We ran PBEsol on r²SCAN+rVV10 geometries on a shorted capacitor of polar (Pca21) Hf0.5Zr0.5O2 (001) between W(110) electrodes (8 cation planes thick, ordered alloy, bcc W strained to fit the film, abrupt single-domain model, polarization counted from cubic fluorite, polarized from bottom to top, with one added H atom between cation planes 5 and 6 from the bottom, one per 79 Å², neutral cell) (remark: not checked against measurements) and found that its formation energy of the added H (relative to H2 at 0 K, uncorrected) is 0.81 eV.